monoclinic ordered Ti2IrSi1.5Ge0.5 in No. 8 | DFT-PBEsol | density of states within about 0.4 eV of the Fermi energy: 0.562 states/eV per atom | relative energy vs. Amm2 ordering: -0.432 meV atom⁻¹
monoclinic Hf2Pd3Au4 in No. 12, +1.6% uniaxial strain along [010] | DFT-r2SCAN | volume per atom: 17.0 Å^3/atom